Task: estimate the r²SCAN result for HfPd$_2$O$_6$ (space group P-31m).
Answer: hole mass (harmonic mean over directions) 1.389 m_e